Calculated properties

gas-phase reaction PtCl2(tmeda) → PtCl(tmeda) + Cl, tmeda: tetramethylethylenediamine by a collision-limit estimate on CCSD(T)//PBE0-D3(BJ) (remark: not checked against measurements) => log10 of an upper bound on the high-pressure rate constant in s⁻¹ (200 °C) -25.0, log10 of an upper bound on the high-pressure rate constant in s⁻¹ (300 °C) -17.5, log10 of an upper bound on the high-pressure rate constant in s⁻¹ (400 °C) -12.2
surface reaction W(CO)5_ads → W(CO)4_ads + CO_ads on tetragonal WSi2(112), Si termination by RPBE//rev-vdW-DF2 (remark: this method puts whole depositions too far uphill) => reaction energy (each species adsorbed separately) -0.35 eV
(0001)-oriented wurtzite Al0.67Sc0.33N between shorted (111)-oriented aluminum electrodes, 8 cation planes thick, ordered alloy with zigzag chains of the rarer cation, fcc Al strained to fit the film, abrupt single-domain model, with 1 N removed and 1 O added for each outermost cation at its top interface by TASK on r²SCAN+rVV10 geometries (remark: not checked against measurements; an electrode reconstructed; carriers spilled into the film in r2SCAN+rVV10, so barriers and fields reflect a pinned band edge, not the interface; such voltages were far off in lab checks, mostly with the wrong sign) => built-in voltage (top electron barrier minus bottom, at zero displacement field) -1.02 V
S substituting for Al at the metastable form of the Σ5 (310)[001] symmetric tilt grain boundary in θ-CuAl2, one solute atom per 0.91 nm² by r²SCAN (remark: not checked against measurements; the solute relaxes over 1 Å off that site) => segregation energy from a substitutional site in bulk CuAl2 (negative if bound) (most stable site) -1.78 eV
reaction Ir(EtCp)(CO)* → Ir(CO)* + (EtCp)* on Ir(111) by optB88-vdW//rev-vdW-DF2 (remark: this method puts whole depositions too far uphill) => reaction energy (each species adsorbed separately) 0.37 eV
gaseous LuO, name: lutetium monoxide by ωB97X-D3(BJ) => Lu-O distance 1.778 Å
gas-phase dissociation PdMe2 → PdMe + CH3 by r²SCAN-D4//ωB97X-D3(BJ) (remark: not checked against measurements) => bond dissociation energy at 0 K 2.21 eV
α-cristobalite SiO2(101) with 4.9 single silanols per nm², C atom (bonded to H, 2 C and Mg; one of 7 alike) of intact adsorbed MgCp2, coverage 0.61 per nm² by PBEsol ΔSCF on r²SCAN+rVV10 geometries (remark: its lab check passed, but had no case like this; partly dissociated, with a bond stretched by over 18%) => core-level C 1s binding energy (from the vacuum level of the adsorbate-free surface, calibrated to one measured line) 289.55 eV
hydroxylated m-HfO2(-111) with terminal and bridging OH coverages of 2.3 and 2.3 nm⁻², Si atom (bonded to 2 H and 2 N, and to O of the surface) of intact adsorbed SiH2(NHtBu)2, surface coverage 0.76 nm⁻² by r²SCAN ΔSCF on r²SCAN+rVV10 geometries (remark: its lab check passed, but had no case like this) => core-level Si 2p3/2 binding energy (from the vacuum level of the adsorbate-free surface, calibrated to one measured line) 105.84 eV
Zr2Mg (space group No. 166), structure optimized with r2SCAN by r²SCAN + Boltzmann transport with a constant mean free path (remark: this method missed its lab check; the mean Hall coefficient's sign depends on the scattering that is assumed; so anisotropic that a polycrystal's value can lie far from the mean) => ordinary weak-field Hall coefficient at 295 K (negative if electron-like) (field along a) -3.06 ×10⁻¹⁰ m³/C, ordinary weak-field Hall coefficient at 295 K (negative if electron-like) (field along c) -4.46 ×10⁻¹⁰ m³/C, ordinary weak-field Hall coefficient at 295 K (negative if electron-like) (averaged over directions) -3.53 ×10⁻¹⁰ m³/C
single W adatom on the Cu(100) surface whose outermost layer is one-quarter Si by GGA-PBEsol (remark: the same calculation in r2SCAN+rVV10 missed its lab check on metal adatoms; the adatom is metastable, as it's lower once it enters or rearranges the surface; functionals disagree on its spin; the added element's arrangement is assumed) => adsorption energy from the free atom (negative if bound) -4.527 eV
anosovite-type Ta3N5, Zn interstitial defect by DD-RSH-CAM => distance from the Zn atom to its nearest neighbour, N (charge +2) 2.19 Å
ZnGaInO4 (space group No. 10), O–Mg defect pair (O(i)–Mg(Zn)), Ga and Zn ordered in rows, charge +2, atom: O with 2 O at 1.46 to 1.51 Å, 1 In at 2.29 Å and 1 Mg at 2.39 Å, part of the defect by HSE06 ΔSCF on r²SCAN geometries (remark: such values missed their lab check) => core-level O 1s binding-energy shift (relative to the mean over O's sites in the perfect crystal) 5.74 eV
bare W(110), reaction MoCp2H2 → C10H11Mo* + H* (by C-H scission; MoCp2H2 = bis(cyclopentadienyl)dihydridomolybdenum) at a full inhibitor layer of acetylacetone (enol) (bound by Hacac → C5H7O2* + ½ H2; 2.7 per nm²), 1.48 nm² cell, gas at 10 Pa by transition-state theory on optB88-vdW//r²SCAN+rVV10 (remark: not checked against measurements; assumes that the H is carried off; the inhibitors move aside, over an unknown barrier; with estimated vibrations) => log10 of the net rate per site in s⁻¹, ignoring competing reactions (150 °C) -25.7, log10 of the net rate per site in s⁻¹, ignoring competing reactions (250 °C) -21.0, log10 of the net rate per site in s⁻¹, ignoring competing reactions (350 °C) -17.8
Si(100)-(2×1) with Br-saturated dimers (1 Br on each dimer Si), one impact of a neutral 25 eV Ar atom, incident along the normal, on a line that passes 0.53 Å from Si 2.5 Å below the top and 1.39 Å from Si 3.8 Å below the top, slab at 0 K, depths below the host's highest atom, negative above it by r²SCAN molecular dynamics (remark: one trajectory, not a mean) => kinetic energy of the projectile (at 464.7 fs) 1.64 eV
amorphous 1:1:2 indium-gallium-zinc oxide, In atom (neighbours O at 2.06, 2.07, 2.10, 2.30 and 2.34 Å; nearest metal Ga at 3.08 Å; 5.64 Å from the defect) at an O vacancy (charge +1; the missing O was bonded to 1 In and 2 Zn; nearest metals Zn at 2.0 Å, Zn at 2.3 Å, In at 2.3 Å, Ga at 3.3 Å and Ga at 3.5 Å) by r²SCAN (remark: not checked against measurements; a learned potential made the glass; it may ionize in a larger cell; this method's Ga and In couplings were 30 to 70% too small in two measured radicals; the isotropic part lacks core polarization; this form is never the stable one in HSE06) => isotropic ¹¹⁵In hyperfine coupling 153 MHz, principal ¹¹⁵In hyperfine value (smallest in size) 152 MHz, principal ¹¹⁵In hyperfine value (middle in size) 153 MHz, principal ¹¹⁵In hyperfine value (largest in size) 154 MHz
one W atom on freestanding single-layer h-BN with an isolated B monovacancy, as adsorbed, periodic sheet model with 71 atoms by r²SCAN+rVV10 => highest filled level relative to the vacuum (on the atom's side) -4.06 eV, lowest empty level relative to the vacuum (on the atom's side) -1.99 eV
the reaction CNH2* → NH2* + C* on Rh(111) precovered with 4.0 C per nm², 1.01 nm² cell by optB88-vdW//rev-vdW-DF2 (remark: not checked against measurements) => reaction energy (each species adsorbed separately) 0.92 eV
a (001) superlattice of rutile TiO2 and GeO2, 1 and 1 cation planes in turn, stress-free, space group Cmmm, the ideal rutile cell's axes a ≤ b by GGA-PBEsol (remark: not checked against measurements) => lattice constant a 4.536 Å, lattice constant b 4.536 Å, lattice constant c 2.890 Å, volume per formula unit 29.73 Å³, largest deviation of a cell angle from 90° 0.2 degrees
gaseous Ru(PhEt)(cod)⁺, doublet, cation of: (1,5-cyclooctadiene)(ethylbenzene)ruthenium by ωB97X-D3(BJ) => shortest Ru-C distance (center to ligand) 2.180 Å, longest Ru-C distance (center to ligand) 2.306 Å, PhEt-Ru-cod angle 164 degrees
AlRu (space group No. 221), freestanding 0.95-nm-diameter nanowire oriented along the [100] direction, 16 atoms per unit cell, composition Al8Ru8 by r²SCAN (remark: this method missed its lab check on elements' work functions; magnetic here, unlike the bulk, perhaps spuriously) => work function 4.32 eV
gaseous InCl2(OH), name: dichloro(hydroxo)indium by binary-encounter-Bethe (BEB) theory on Hartree-Fock orbitals with an ωB97M-V threshold (remark: not checked against measurements) => total electron-impact ionization cross section at 12 eV 0.0581 Å², total electron-impact ionization cross section at 15 eV 1.19 Å², total electron-impact ionization cross section at 20 eV 3.77 Å², total electron-impact ionization cross section at 30 eV 7.18 Å², total electron-impact ionization cross section at 50 eV 10.3 Å², total electron-impact ionization cross section at 70 eV 11.1 Å²
scission of CO2* into CO* and O* on the (100) face of the δ phase of Ni2Si terminated by Ni (axes b < a < c) by rev-vdW-DF2 (remark: not checked against measurements) => reaction energy (each species adsorbed separately) -0.92 eV
gaseous CuCp(thf), name: (cyclopentadienyl)(tetrahydrofuran)copper by PBE0-D3(BJ)//ωB97X-D3(BJ) (remark: not checked against measurements; the ion is at best metastable; a dipole-bound anion wouldn't show in this basis) => adiabatic electron affinity (the anion is in loosely held pieces) 0.08 eV